First-principles data

According to a learned potential, on a structure that the potential relaxed and DFT didn't, Ti3SiB5 in P-3m1 has a volume by a learned potential, on a structure that it relaxed and DFT didn't of 9.60 Å³ per atom, a formation energy by a learned potential, on a structure that it relaxed and DFT didn't of -0.883 eV per atom and an energy above rivals by a learned potential, on a structure that it relaxed and DFT didn't of 74 meV per atom. At the a learned potential, on a structure that the potential relaxed and DFT didn't level, Mg2ZnN2 in P-4m2 shows a volume by a learned potential, on a structure that it relaxed and DFT didn't of 12.62 Å³ per atom, a formation energy by a learned potential, on a structure that it relaxed and DFT didn't of -0.262 eV per atom and an energy above rivals by a learned potential, on a structure that it relaxed and DFT didn't of 374 meV per atom.